DFT results

vdW-DF-C09 predicts that Hg5S2Se2Te [R3m] has an E_form of -0.23 eV/atom.
HSE06 hybrid DFT gives BiRh4Zr4Sb3 [P-43m, no. 215] (remark: doubtful: it includes the strain energy of another functional's geometry) a ZrRhSb–ZrRhBi mixing energy (F-43m endmembers as reference) of 1.701 meV/atom.
vdW-DF-cx gives TlF [P4/nmm] a calculated energy gap of 2.81 eV.
r2SCAN+D3(BJ) gives 2H-WSe2 (+1.5% shear strain between [11-20] and [0001]) an average distance from each atom to its closest neighbor of 2.528 Å, a shortest Se–neighbor distance in the first coordination shell of 2.528 Å and a longest Se bond length in the first coordination shell of 2.529 Å.
MS-PBEl predicts that NiAlLa2O6 [C2/m, no. 12] has a net magnetization of 0.10 μB per atom.
DFT (PBEsol) gives Pd4YNdLa2 [Cm, no. 8] a density of states within about 0.4 eV of the Fermi energy of 1.353 states/eV per atom, an electron spin polarization in an energy window around EF of 50.57 % and a largest local magnetic moment (spin contribution) of 3.121 μ_B.
DFT (PBEsol) gives SnRhSr [P4/nmm, no. 129] (+1% uniaxial strain along [110]) a cell volume per atom of 25.1 Å³ per atom.
PET-OMat-S (machine-learned potential) gives LaNiGe [P4/nmm] a polycrystalline shear modulus in the Voigt-Reuss-Hill approximation of 28.09 GPa, a Hill-averaged Young's modulus of 73.88 GPa, an elastic tensor component C11 of 122.4 GPa, an elastic tensor component C12 of 36.95 GPa, an elastic tensor component C13 of 47.71 GPa and an elastic tensor component C33 of 91.73 GPa.